InTl₂ [P6₃/mmc]
functional: optB86b-vdW
magnetic moment: 0.00 μ_B/atom

ScTaO4 [I-4m2]
functional: r²SCAN
magnetic moment: 0.00 μ_B/atom

Tb2Ni6Al9Sn [P6/mmm]
functional: r²SCAN
calculated density: 6.20 g/cm3
energy above the lowest-energy combination of other phases: 56 meV atom⁻¹
density of states at the Fermi level: 0.35 per eV per atom

CaMo2O4 [P-1], temperature: 900, bands: hse06, carriers: electrons, doping: 19
functional: r2SCAN's bands fitted to HSE06's (with spin-orbit coupling)
HSE06 band gap of the underlying bands, including spin–orbit coupling: 1.75 eV

BCNa [P6₃/mmc], temperature: 300
functional: r²SCAN
c-axis lattice thermal conductivity at 300 K from the Boltzmann transport equation with r2SCAN: 26.55 W/m·K
κL(isotopically pure)/κL(natural) − 1 (r2SCAN, 300 K): 11.9 %

CrNbO₄ [C2/m]
functional: derived from displacements and Berry phases for the dielectric response (r2SCAN+U)
lowest polar phonon frequency: 177 1/cm

AgO₃Ta [R-3]
functional: HSE06
magnetic moment: 0.00 μ_B/atom

Al3SnGeSb3 [R3m], temperature: 300, mass of: Ge, mass: 28.1
functional: Boltzmann equation in r2SCAN+rVV10, with Ge's mass set to 28.1
relative coherence contribution to the lattice thermal conductivity at 300 K (BTE, r2SCAN, one element's mass changed): 0.52 %
Γ_4ph/Γ_total of heat-carrying phonons at 300 K (r2SCAN, BTE, mass of one element changed): 21.4 %
mean free path above which phonons carry half of the heat at 300 K (Boltzmann transport equation, r²SCAN, altered mass for one element): 341.1 nm
κph,a (300 K, r2SCAN BTE, modified mass for one atomic species): 46.93 W/m·K
b-direction κph at 300 K from the Peierls–Boltzmann equation at the r²SCAN level, with one element assigned a different atomic mass: 46.93 W/m·K
r²SCAN Boltzmann transport lattice thermal conductivity κ_lat along c at 300 K with an artificial mass for one element: 36.62 W/m·K

Dy₂NaO₆Ta [R3]
functional: r2SCAN+rVV10
remark: 4f moments left out
magnetic moment: 0.00 μ_B/atom

CuBeAuGeTe4 [I-4]
functional: HSE06+D3
calculated smallest valence-to-conduction band separation at the same k-point: 1.18 eV
calculated density: 6.95 g/cm3
energy above the lowest-energy combination of other phases: 28 meV atom⁻¹

Zr2O [P-31m]
functional: phonons alone in r2SCAN, at 300 K
electronic mean free path ℓ at T = 300 K calculated with r²SCAN: 6.5 nm

AlNaTe₂ [I4/mcm], (110)-oriented surface
functional: r2SCAN+rVV10
ionisation energy: 4.11 eV